First-principles data

## MgPt5Pd2 (C2/m)
DFT (r2SCAN) results
near-Fermi-level density of states (DOS, window half-width ≈ 0.4 eV): 0.919 states/eV per atom

## tetragonal CuRh5Ti4 (P4/mmm)
HSEsol results
near-Fermi-level density of states (DOS, window half-width ≈ 0.4 eV): 0.576 states/eV per atom